Simulation summary

- LaFe3Ge2 [P63/mmc], point defect La_Fe^0 (7-fold site), supercell of 36 atoms: r2SCAN+rVV10 (remark: doubtful) total spin moment per cell 39.02 μ_B
- Yb4Rh7Sb6 [Im-3m], point defect Co_Rh (6-fold site), 1 out of 14: AM05 (remark: doubtful; 4f moments left out) total spin moment per cell 1.385 μ_B
- 24R-silicon carbide, point defect Re_Si (site 6 of 8), x_Re = 4.17%: AM05 (remark: doubtful) total spin moment per cell 1.001 μ_B
- MgAg2TiSe4 [I-4], neutral Ti-on-Mg antisite, 32-atom cell: PBEsol+SOC total spin moment per cell 1.961 μ_B, maximum local spin moment 1.080 μ_B, largest single-atom μ_orb (magnitude) 0.050 μ_B